First-principles data

1. melt-quenched amorphous Si0.81Al0.19OxNy (N/(N+O) = 0.48): r2SCAN+rVV10 (remark: a learned potential made the glass) Cahill-Pohl minimum thermal conductivity at 300 K 1.4 W/m·K, high-temperature limit of the Cahill-Pohl minimum thermal conductivity 2.0 W/m·K, longitudinal sound velocity vl 8.41 km/s, shear wave velocity 4.88 km/s